Calculated properties

[r²SCAN] MgZn3Se4 in P-43m, Ir on the Zn site, atomically ordered alloy: distance from the Ir atom to its nearest neighbour, Se (charge -1) = 2.46 Å, displacement of the Ir atom from the lattice site (charge -1) = 0.39 Å